Calculated properties

reaction Sc(acac)3* → Sc(CH3C(O)CHC(CH2)O)(acac)2* + H* on Al/Sc-terminated Al3Sc(111) precovered with 1.5 acac per nm², 2.03 nm² cell, acac: acetylacetonate by RPBE//rev-vdW-DF2 (remark: the barrier may be too high, as the path starts above the reactants' lowest state; the layer rearranges into a higher form than its reference, and a lower one may exist; it binds differently on the clean surface) → transition-state destabilization relative to the clean surface, both energies referenced to the gas (positive = less stable) 1.03 eV
reaction Ru(Me-amd)2(CO)2* → Ru(Me-amd)(CO)2* + Me-amd* on Ru(10-15) precovered with 1.8 Me-amd per nm², 1.69 nm² cell, Me-amd: N,N'-dimethylacetamidinate by rev-vdW-DF2 (remark: this method missed its lab check on clean surfaces' barriers; the barrier may be far too high, as the path may not begin at the reactant's lowest pose; it binds differently on the clean surface) → transition-state destabilization relative to the clean surface, both energies referenced to the gas (positive = less stable) 1.88 eV
reaction Rh(C2H4)2(Cp)* → Rh(C2H4)2* + (Cp)* on Rh(111) precovered with 3.8 NH per nm², supercell area of 1.57 nm² by RPBE//rev-vdW-DF2 (remark: the clean surface's value is doubtful; only an estimate, as no saddle converged) → transition-state destabilization relative to the clean surface, both energies referenced to the gas (positive = less stable) 1.12 eV
reaction HF* → F* + H* on Si-terminated MnP-type RhSi(011) (axes b < a < c) precovered with 10.1 F per nm², supercell area of 1.58 nm² by rev-vdW-DF2 (remark: this method missed its lab check on clean surfaces' barriers; the layer has a lower arrangement that the search missed; the surface itself rearranges; counts from the reactant's rearranged layer; the top may be too high, as its layer is in a higher form than the reactant's; may include a further rebuilding of the surface) → transition-state destabilization relative to the clean surface, both energies referenced to the gas (positive = less stable) 0.30 eV
the reaction SiH2Cl2* → SiHCl2* + H* on Si-terminated CoSi2(111) precovered with 1.8 PF3 per nm², 1.12 nm² cell by r2SCAN+rVV10//rev-vdW-DF2 (remark: the same calculation in rev-vdW-DF2 missed its lab check on clean surfaces' barriers; the clean surface's value is doubtful) → transition-state destabilization relative to the clean surface, both energies referenced to the gas (positive = less stable) 0.17 eV
SiH₄* + Br* ⟶ SiH₃* + HBr* over the Si-terminated tetragonal-phase MoSi₂(112) slab precovered with 6.5 Br atoms per nm², supercell area of 1.24 nm² by RPBE//rev-vdW-DF2 (remark: the layer has a lower arrangement that the search missed; the surface itself rearranges; the layer rearranges into a higher form than its reference, and a lower one may exist) → transition-state destabilization relative to the clean surface, both energies referenced to the gas (positive = less stable) 2.20 eV
reaction Mo(PhEt)2* → Mo(cyclo[C(CHCH3)CHCHCHCHCH])(PhEt)* + H* on Mo(321) precovered with 0.6 PhEt per nm², 1.67 nm² cell, PhEt: ethylbenzene by RPBE//rev-vdW-DF2 (remark: it binds differently on the clean surface) → transition-state destabilization relative to the clean surface, both energies referenced to the gas (positive = less stable) 0.69 eV
reaction Ir(EtCp)(cod)* → Ir(EtCp)* + cod* on Ir(111) precovered with 5.6 CO per nm², 1.61 nm² cell, cod: 1,5-cyclooctadiene by rev-vdW-DF2 (remark: this method missed its lab check on clean surfaces' barriers; the barrier may be too high, as the path starts above the reactants' lowest state; DFT didn't follow the whole path; the clean surface's value is doubtful) → transition-state destabilization relative to the clean surface, both energies referenced to the gas (positive = less stable) 0.50 eV
reaction Si2H6* → SiH3SiH2* + H* on Si-terminated IrSi(011) (axes b < a < c) precovered with 4.4 PF3 per nm², supercell area of 1.57 nm² by r2SCAN+rVV10//rev-vdW-DF2 (remark: the same calculation in rev-vdW-DF2 missed its lab check on clean surfaces' barriers; the saddle has no imaginary mode on a rigid slab; it binds differently on the clean surface) → transition-state destabilization relative to the clean surface, both energies referenced to the gas (positive = less stable) 0.08 eV
the reaction Ti(N(CH3)2)2Cl2* → Ti(N(CH3)2)Cl2* + N(CH3)2* on Al-terminated Al3Ti(110) precovered with 7.1 CH3 per nm², 1.4 nm² cell by RPBE//rev-vdW-DF2 (remark: the layer has a lower arrangement that the search missed; the layer rearranges into a higher form than its reference, and a lower one may exist; the search may have missed a lower arrangement of the layer; the layer is metastable; only an estimate, as no saddle converged; it binds differently on the clean surface) → transition-state destabilization relative to the clean surface, both energies referenced to the gas (positive = less stable) 5.24 eV
reaction TiCpCl3* + H* → TiCpCl2* + HCl* on Si-terminated C54-TiSi2(111) precovered with 13.9 H per nm², supercell area of 1.36 nm² by optB88-vdW//rev-vdW-DF2 (remark: the same calculation in rev-vdW-DF2 missed its lab check on clean surfaces' barriers; the surface itself rearranges; may include a further rebuilding of the surface; the clean surface's value is doubtful; it binds differently on the clean surface) → transition-state destabilization relative to the clean surface, both energies referenced to the gas (positive = less stable) 0.52 eV
the reaction Si2H6* → SiH3SiH2* + H* on Si-terminated PtSi(011) (axes b < a < c) precovered with 15.8 Si per nm², 1.58 nm² cell by optB88-vdW//rev-vdW-DF2 (remark: the same calculation in rev-vdW-DF2 missed its lab check on clean surfaces' barriers; the search may have missed a lower arrangement of the layer; the clean surface was searched harder than the layer) → transition-state destabilization relative to the clean surface, both energies referenced to the gas (positive = less stable) 0.34 eV
reaction SiH₄* + Br* → SiH₃* + HBr* on Si-terminated NbSi₂(101̄2) precovered with 6.5 Br per nm², supercell area of 1.53 nm² by optB88-vdW//rev-vdW-DF2 (remark: the same calculation in rev-vdW-DF2 missed its lab check on clean surfaces' barriers; the barrier may be too high, as the path starts above the reactants' lowest state; the surface itself rearranges; the layer rearranges into a higher form than its reference, and a lower one may exist; it binds differently on the clean surface; the clean surface's value is doubtful) → transition-state destabilization relative to the clean surface, both energies referenced to the gas (positive = less stable) 1.60 eV
reaction Ru(CO)4* → Ru(CO)3* + CO* on Ru/Si-terminated CsCl-type RuSi(110) precovered with 3.1 N(CH3)2 per nm², supercell area of 0.97 nm² by rev-vdW-DF2 (remark: this method missed its lab check on clean surfaces' barriers; the surface itself rearranges; the clean surface's value is doubtful) → transition-state destabilization relative to the clean surface, both energies referenced to the gas (positive = less stable) 0.50 eV
reaction Cu(P(CH3)3)(acac)* + H* → Cu(P(CH3)3)* + Hacac* on Al-terminated θ-CuAl2(001) precovered with 16.4 H per nm², 1.83 nm² cell, Hacac: acetylacetone (enol), acac: acetylacetonate by RPBE//rev-vdW-DF2 (remark: the barrier may be far too high, as the path may not begin at the reactant's lowest pose; the surface itself rearranges; the layer rearranges into a higher form than its reference, and a lower one may exist; may include a further rebuilding of the surface; the clean surface was searched harder than the layer; only an estimate, as no saddle converged; the clean surface's cell may differ in width; the clean surface's value is doubtful) → transition-state destabilization relative to the clean surface, both energies referenced to the gas (positive = less stable) 2.98 eV
the reaction SiH4* → SiH3* + H* on Co/Si-terminated CoSi(100) precovered with 2.6 acac per nm², 1.56 nm² cell, acac: acetylacetonate by rev-vdW-DF2 (remark: this method missed its lab check on clean surfaces' barriers; the barrier may be too high, as the path starts above the reactants' lowest state; the clean surface's cell may differ in width; the clean surface's value is doubtful) → transition-state destabilization relative to the clean surface, both energies referenced to the gas (positive = less stable) 0.66 eV